DFT results

According to r2SCAN, β-Zr2N2S has a volumetric mass density of 5.52 g/cm³, a decomposition energy (negative if stable) of -181 meV/atom and an E_coh of 6.77 eV atom⁻¹.
According to HSE06, ReAlGe (I4mm, tetragonal) has a calculated smallest direct gap of 1.12 eV.